{"formula": "clean AlN(10-10) slab", "case": "surface Al atom (bonded to 3 N, and to O of the adsorbate; level with the adsorbate-free surface's top heavy atom; one of 5 alike) beside reacted W(CO)6 (split into C6O5W (on Al and N) and O (on Al)), coverage 1.08 per nm²", "xc": "HSE06 ΔSCF on r2SCAN+rVV10 geometries", "remark": "its lab check passed, but had no case like this; its calibration, in a metal, may not carry over; other products may be lower", "binding energy Eb of the aluminum 2p3/2 level with respect to the vacuum level of the surface without adsorbates (calibrated to one measured line) [eV]": 78.03}
{"formula": "bare amorphous Al2O3", "case": "surface Al atom (bonded to 3 O, and to C of the adsorbate; 0.1 Å below the adsorbate-free surface's top heavy atom) beside intact adsorbed AlMe3, coverage 0.90 per nm²", "xc": "PBEsol ΔSCF on r2SCAN+rVV10 geometries", "remark": "its lab check passed, but had no case like this; one small patch, and a learned potential made the glass; its calibration, in a metal, may not carry over; at best metastable, as a reacted form is lower", "binding energy Eb of the aluminum 2p3/2 level with respect to the vacuum level of the surface without adsorbates (calibrated to one measured line) [eV]": 79.35}